DFT results

formula	system	method	remark	mean abs(C_Q) of ¹⁷O over 33 sites [MHz]	lower end of the range of ¹⁷O C_Q magnitudes across 33 sites [MHz]	33-site maximum of the magnitude of C_Q = eQV_zz/h for O-17 [MHz]	standard deviation (1σ) of the magnitude of the ¹⁷O quadrupolar coupling constant C_Q over 33 sites [MHz]	mean absolute nuclear quadrupole coupling constant C_Q of oxygen-17 across the 4 sites bonded to 2 indium and 1 gallium neighbours [MHz]	size of the quadrupole coupling C_Q of ¹⁷O, mean over the 3 sites where it's bonded to 2 In, 1 Ga and 1 Zn [MHz]
amorphous In-Ga-Zn oxide (In:Ga:Zn = 1:1:2)	O atom (of those within 4 Å) whose 1s level changes most at interstitial H (charge -1)	r2SCAN meta-GGA	such values missed their lab check; a learned potential made the glass; some sites include a lasting rearrangement of the glass; most sites probably have a lower form	3.50	1.11	5.54	1.27	4.25	2.34